Simulation summary

Sc2Se3 (C2/m, #12), Al replacing Sc (AlSc), 2a site at x = 0, y = 0, z = 0, growth conditions giving the lowest defect formation energy
functional: r2SCAN with HSE06 band edges
formation energy with the Fermi level at midgap: 0.52 eV

beta-B2O3 (Cmc21), (100) surface, ending in O over B, from the bulk band edges
functional: DFT (r2SCAN)
IP: 9.35 eV

As2BaGe2 (P42mc, #105), Te replacing As (TeAs), under the most favorable growth conditions for the defect
functional: r2SCAN+rVV10 with HSE06 band edges
formation energy with the Fermi level at midgap: 1.49 eV

ThCr2Si2-type Ir2Si2Sm, dilute As impurity
functional: DFT (r2SCAN)
remark: it replaces Si; with a chemical potential of -1.43 eV for the replaced atom
impurity solution energy relative to its pure element: -0.47 eV

Cu2MgO4 (I41/a), F on O's site
functional: hybrid DFT (HSE06)
remark: further charges may be stable
(+/0) charge transition level above the VBM: 1.35 eV
(+/0) charge transition level below the CBM: 0.77 eV

Mg0.233Tb0.767S (Fm-3m, #225), substitutionally disordered alloy
functional: DFT (r2SCAN)
heat of formation: -2.10 eV atom⁻¹

AgInSeTe(101) slab (I212121, #24), Te termination above In, from the bulk band edges
functional: r2SCAN+rVV10
E_vac − E_CBM: 4.92 eV

SrGa2(P2O7)2 (P-1), (001) surface, ending in half a plane of Ga over O, from the bulk band edges
functional: DFT (r2SCAN)
IP: 8.16 eV

Ge3RhSr(101) slab (I4mm, #107), a half-occupied layer of Sr termination above Ge and Ge
functional: DFT (r2SCAN)
work function Φ: 2.73 eV

MgVAlO4 (I41/amd, #141), substitutionally disordered alloy
functional: hybrid DFT (HSE06)
theoretical band-gap energy: 2.89 eV

In2Se3TeZn(001) slab (P1, #1), a half-occupied layer of In termination above 2 Se, from the bulk band edges
functional: r2SCAN+rVV10
E_vac − E_CBM: 4.55 eV

wurtzite GaN (P63mc, #186), Be-Li pair (BeGa–LiGa)
functional: hybrid DFT (HSE06)
remark: the host may rearrange around Be_Ga–Li_Ga(0)
pair binding energy (neutral defects, positive = bound): 1.13 eV

ThCl4 (I41/amd), interstitial Th
functional: DD-RSH-CAM
remark: further charges may be stable; From another starting structure this defect rearranged the whole cell, so a lower form exists, its energies are upper limits, and its levels may be wrong
(+/-) charge transition level above the VBM: 5.43 eV
(+/-) charge transition level below the CBM: 1.34 eV
(-/2-) charge transition level above the VBM: 6.21 eV
(-/2-) charge transition level below the CBM: 0.56 eV

cubic HfO2 (Fm-3m), (211) surface, ending in O (out of HfO2) over HfO (out of HfO2) and HfO2
functional: DFT (r2SCAN)
filled surface-state position with respect to the VB maximum: 0.48 eV
isotropic part of the surface stress tensor (positive for tension): 4.7 N/m

4H-S2Sn (P63mc, #186)
functional: r2SCAN+rVV10 with HSE06 band edges
p-type pinning level above the valence band edge: 0.85 eV
n-type Fermi-level limit below the conduction band edge: -0.99 eV

Ba3CoNb2O9(10-11) slab (P-3m1, #164), a half-occupied layer of CoO2 termination above BaO, from the bulk band edges
functional: r2SCAN+U
E_vac − E_CBM: 2.61 eV